DFT results

m-zirconium dioxide, Tc-for-Zr substitution, charge -1, spin 1, about C1 symmetry, nucleus: O with 2 Zr at 2.04 to 2.13 Å and 1 Tc at 2.10 Å, 2.1 Å from the atom with the most spin | PBEsol on HSE06 geometries | isotropic ¹⁷O hyperfine coupling a 2.01 MHz | axial ¹⁷O hyperfine coupling b (A∥ = a + 2b) -2.54 MHz | quadrupole coupling eQVzz/h of ¹⁷O -2.90 MHz | net spin on the atom (in its Voronoi cell) 0.043 electrons
β-Ga2O3 (space group C2/m), Li on Ga's site next to a vacancy of O, charge +2, spin 1, on the Ga site with 4 O at a mean 1.84 Å and the O site with 3 Ga at a mean 1.91 Å, about Cs symmetry, nucleus: O with 3 Ga at 1.86 to 2.02 Å, 2.5 Å from the atom with the most spin, mean of 2 alike | r²SCAN on HSE06 geometries (remark: in a test radical the isotropic part was over 25% off the all-electron value) | isotropic ¹⁷O hyperfine coupling a -21.9 MHz | axial ¹⁷O hyperfine coupling b (A∥ = a + 2b) -15.9 MHz
alpha-Al2O3 (space group R-3c), Si on Al's site next to Zn on Al's site, charge +1, spin 1/2, about C1 symmetry, nucleus: O with 3 Al at 1.86 to 1.95 Å and 1 Zn at 2.07 Å, with the most spin | HSE06 hybrid DFT | isotropic ¹⁷O hyperfine coupling a -27.3 MHz | axial ¹⁷O hyperfine coupling b (A∥ = a + 2b) -34.0 MHz | quadrupole coupling eQVzz/h of ¹⁷O -3.40 MHz | field-gradient asymmetry η 0.72 | net spin on the atom (in its Voronoi cell) 0.202 electrons | net s spin on the atom (in its PAW sphere) 0.005 electrons
HZO (space group Pc), W-for-Hf substitution, polar orthorhombic phase, Hf and Zr in alternate (001) planes, charge -1, spin 3/2, about C1 symmetry, nucleus: O with 1 Hf at 2.03 Å and 2 Zr at 2.03 to 2.14 Å, 2.8 Å from the atom with the most spin | HSE06 hybrid DFT | isotropic ¹⁷O hyperfine coupling a -9.98 MHz | axial ¹⁷O hyperfine coupling b (A∥ = a + 2b) -0.99 MHz | net spin on the atom (in its Voronoi cell) 0.040 electrons | net s spin on the atom (in its PAW sphere) 0.003 electrons | net p spin on the atom (in its PAW sphere) 0.010 electrons
monoclinic hafnia (space group P2₁/c), pair made of an Al-for-Hf substitution and a Ti-for-Hf substitution, charge 0, spin 1/2, about C1 symmetry, nucleus: O with 3 Hf at 2.02 to 2.16 Å, 2.97 Å from the atom with the most spin | DD-PBE0 on HSE06 geometries (remark: a lower, rearranged state exists) | isotropic ¹⁷O hyperfine coupling a -2.92 MHz | axial ¹⁷O hyperfine coupling b (A∥ = a + 2b) -3.76 MHz | quadrupole coupling eQVzz/h of ¹⁷O -0.86 MHz | net spin on the atom (in its Voronoi cell) 0.020 electrons